Simulation summary

Crystal & System & Theory & Remark & Result \\
\hline
an O vacancy near the interface of amorphous HfO2 on amorphous SiO2 & 2.0 Å into the amorphous HfO2 from interface 1 & HSE & one site in one model; a metastable level; a nearby site is lower; a lower state of another sort isn't counted; this method missed its lab check & Et − Ev (+1/0), a-HfO2 3.71 eV \\
Al on Hf's site near the interface of amorphous HfO2 on amorphous Al2O3 & 5.5 Å into the amorphous HfO2 from interface 2, at a site bonded to 6 O & HSE & one site in one model; a metastable level; involves a charge at which the stack's own anions bond to each other; this method missed its lab check & Et − Ev (+1/0), a-HfO2 1.40 eV; EC − Et (+1/0, a-HfO2) 4.15 eV; Et − Ev (+1/0), a-Al2O3 1.14 eV; EC − Et (+1/0, a-Al2O3) 4.30 eV \\